Calculated properties

According to LAK on r2SCAN geometries, a Ga atom (bonded to 4 O; 3.81 Å from the defect) at an O vacancy holding one H (charge +1; as H on metal; the missing O was bonded to 2 In and 2 Zn; nearest metals Zn at 1.7 Å, Zn at 2.0 Å, In at 2.1 Å, In at 3.0 Å and In at 3.5 Å) in amorphous InGaZnO4 cooled from the melt at 270 K/ps (remark: such values missed their lab check; a learned potential made the glass) has a quadrupole coupling C_Q of ⁷¹Ga of -18.4 MHz.

According to LAK on r2SCAN geometries, a Ga atom (bonded to 5 O; 3.03 Å from the defect) at an O vacancy (charge 0; the missing O was bonded to 2 In, 1 Ga and 1 Zn; nearest metals Ga at 1.5 Å, In at 1.9 Å, Zn at 2.0 Å, In at 2.6 Å and Ga at 3.0 Å) in amorphous phase of In-Ga-Zn-O with 3:1:2 cation stoichiometry (remark: such values missed their lab check; a learned potential made the glass) has a quadrupole coupling C_Q of ⁷¹Ga of 11.4 MHz.

At the r2SCAN with semicore states level, a Ga atom (bonded to 4 O at 1.82 to 1.85 Å) in amorphous Ga2O3 (defect-free, quenched sample 3) (remark: such values missed their lab check; a learned potential made the glass; the sign means little, as η is near 1) shows a quadrupole coupling C_Q of ⁷¹Ga of -3.3 MHz.

At the HSE06 on r2SCAN geometries level, a Ga atom (bonded to 4 O; 3.29 Å from the defect) at interstitial H (charge -1; as H on metal; nearest metals Zn at 1.7 Å, Ga at 1.9 Å, Ga at 2.5 Å, Ga at 2.8 Å and Zn at 3.1 Å) in amorphous phase of In-Ga-Zn-O with 1:2:1 cation stoichiometry (remark: such values missed their lab check; a learned potential made the glass; usually not the lowest form at this charge; includes a lasting rearrangement of the glass) shows a quadrupole coupling C_Q of ⁷¹Ga of -12.1 MHz.

At the HSE06 on r2SCAN geometries level, a Ga atom (bonded to 4 O; 2.74 Å from the defect) at interstitial H (charge -1; as H on metal; nearest metals In at 1.8 Å, Ga at 2.7 Å, In at 2.8 Å, Ga at 2.9 Å and Ga at 3.1 Å) in amorphous In-Ga oxide (In:Ga = 1:1) (remark: such values missed their lab check; a learned potential made the glass; usually not the lowest form at this charge) shows a quadrupole coupling C_Q of ⁷¹Ga of -18.3 MHz.

According to LAK on r2SCAN geometries, a Ga atom (bonded to 4 O; 3.32 Å from the defect) at an O vacancy holding one H (charge -1; as H on metal; the missing O was bonded to 3 Ga; nearest metals Ga at 1.5 Å, Ga at 1.7 Å, Ga at 1.9 Å, Ga at 3.3 Å and Ga at 3.5 Å) in amorphous Ga-Zn oxide (Ga:Zn = 5:1) (remark: such values missed their lab check; a learned potential made the glass; metals trap two of the electrons, and in HSE06 such forms are almost never as stable as charge +1) has a quadrupole coupling C_Q of ⁷¹Ga of 23.8 MHz.

At the HSE06 on r2SCAN geometries level, a Ga atom (bonded to 5 O; 3.27 Å from the defect) at interstitial H (charge -1; as a hydroxyl; nearest metals In at 2.4 Å, In at 2.5 Å, In at 2.6 Å, Ga at 2.8 Å and In at 3.1 Å) in amorphous In-Ga-O with In:Ga = 2:1 (remark: such values missed their lab check; a learned potential made the glass; the structure isn't a minimum in HSE06; it may ionize in a larger cell; metals trap two of the electrons, and in HSE06 such forms are almost never as stable as charge +1) shows a quadrupole coupling C_Q of ⁷¹Ga of 26.5 MHz.

At the r2SCAN meta-GGA level, a Ga atom (bonded to 4 O; 3.39 Å from the defect) at an O vacancy holding one H (charge -1; as H on metal; the missing O was bonded to 1 In and 2 Ga; nearest metals Ga at 1.9 Å, In at 2.0 Å, Ga at 2.4 Å, Ga at 3.4 Å and Ga at 3.6 Å) in amorphous In-Ga-O with In:Ga = 1:5 (remark: such values missed their lab check; a learned potential made the glass; metals trap two of the electrons, and in HSE06 such forms are almost never as stable as charge +1) shows a quadrupole coupling C_Q of ⁷¹Ga of 19.0 MHz and a field-gradient asymmetry η of 0.16.

According to r2SCAN meta-GGA, a Ga atom (bonded to 4 O; 1.90 Å from the defect) at an O vacancy (charge +2; the missing O was bonded to 3 Ga; nearest metals Ga at 1.9 Å, Ga at 1.9 Å, Ga at 2.4 Å, Zn at 2.7 Å and Zn at 3.1 Å) in amorphous phase of In-Ga-Zn-O with 1:3:2 cation stoichiometry (remark: such values missed their lab check; a learned potential made the glass) has a quadrupole coupling C_Q of ⁷¹Ga of 26.0 MHz and a field-gradient asymmetry η of 0.38.

According to LAK on r2SCAN geometries, a Ga atom (bonded to 4 O; 3.40 Å from the defect) at interstitial H (charge +1; as a hydroxyl; nearest metals Zn at 2.3 Å, Zn at 2.4 Å, Ga at 2.5 Å, Zn at 2.5 Å and Zn at 2.6 Å) in amorphous Ga-Zn-O with Ga:Zn = 1:2 (remark: such values missed their lab check; a learned potential made the glass) has a quadrupole coupling C_Q of ⁷¹Ga of 9.0 MHz.

According to r2SCAN meta-GGA, a Ga atom (bonded to 4 O; 3.74 Å from the defect) at interstitial H (charge +1; as a hydroxyl; nearest metals Zn at 2.4 Å, Zn at 2.6 Å, Zn at 2.9 Å, In at 2.9 Å and In at 3.4 Å) in amorphous In-Ga-Zn oxide (In:Ga:Zn = 1:1:2) (remark: such values missed their lab check; a learned potential made the glass) has a quadrupole coupling C_Q of ⁷¹Ga of -12.2 MHz and a field-gradient asymmetry η of 0.89.

According to LAK on r2SCAN geometries, a Ga atom (bonded to 4 O; 3.38 Å from the defect) at an O vacancy holding two H (charge 0; as two H on metals; the missing O was bonded to 3 Ga; nearest metals Ga at 1.6 Å, Ga at 2.2 Å, Ga at 3.1 Å, Zn at 3.2 Å and Ga at 3.3 Å) in amorphous Ga-Zn oxide (Ga:Zn = 2:1) (remark: such values missed their lab check; a learned potential made the glass) has a quadrupole coupling C_Q of ⁷¹Ga of -13.4 MHz.